PBEsol ΔSCF on HSE06 geometries gives a Si atom (bonded to 4 Si at 2.35 to 2.42 Å; 1.3 Å from the defect's centre; 0.5 Å into the Si from the interface) at an O vacancy (charge 0; 0.6 Å into the amorphous SiO2 from the interface) in a stack of SiO2 on Si(110) (remark: atoms' shifts narrowly missed their lab check; one small model of the interface; the frozen core made Si's shifts 12% too large in test molecules) a Si 2p binding energy minus its mean over interior atoms of the silicon without the defect of 0.04 eV, an initial-state component of the Si 2p binding-energy shift, referenced to the average peak position inside the pristine silicon of -0.12 eV and a final-state relaxation part of the Si 2p chemical shift vs. the average line inside defect-free silicon of 0.16 eV.